DFT results

Calculations on MgPd2Cu in #139 with r2SCAN with the RPA's correction yield a RPA-corrected average energy of a set of vacancies of 1.22 eV.

Calculations on Zr2Au in I4/mmm with r2SCAN with the RPA's correction yield a RPA-corrected average energy of a set of vacancies of 2.47 eV.

With the RPA on a set of vacancies (on r2SCAN's orbitals, as a correction to PBEsol), we obtain for NiGaAl in #216 a RPA-corrected average energy of a set of vacancies of 1.63 eV.

Calculations on LiPd2Tl in #139 with r2SCAN with the RPA's correction yield a RPA-corrected average energy of a set of vacancies of 1.21 eV.

Calculations on CaF2-type cobalt disilicide with r2SCAN with the RPA's correction yield a RPA-corrected average energy of a set of vacancies of 1.57 eV.

Calculations on PtPb in P63/mmc with r2SCAN with the RPA's correction yield a RPA-corrected average energy of a set of vacancies of 1.41 eV.

With r2SCAN with the RPA's correction, we obtain for L12 MgPt3 a RPA-corrected average energy of a set of vacancies of 1.71 eV.

With r2SCAN with the RPA's correction, we obtain for B2 ScAg a RPA-corrected average energy of a set of vacancies of 1.62 eV.

Calculations on γ′-Ni3Ga with r2SCAN with the RPA's correction yield a RPA-corrected average energy of a set of vacancies of 1.62 eV.

Calculations on TiAlSi in Cmcm with r2SCAN with the RPA's correction yield a RPA-corrected average energy of a set of vacancies of 1.56 eV.

With r2SCAN with the RPA's correction, we obtain for CuAu2 in #139 a RPA-corrected average energy of a set of vacancies of 1.02 eV.

With r2SCAN with the RPA's correction, we obtain for rock-salt ZrN in Fm-3m a RPA-corrected average energy of a set of vacancies of 1.51 eV.

With r2SCAN with the RPA's correction, we obtain for Pd2Sb in #139 a RPA-corrected average energy of a set of vacancies of 1.05 eV.